Simulation summary

Task: estimate the r2SCAN+rVV10 (on a learned potential's structures, which DFT didn't relax again where its forces were small, with any size correction from that potential's own relaxations) result for I2Sb2V (space group R-3m, No. 166) (remark: here with no correction for the supercell's size).
Answer: I vacancy migration barrier along the lowest-energy path 1.70 eV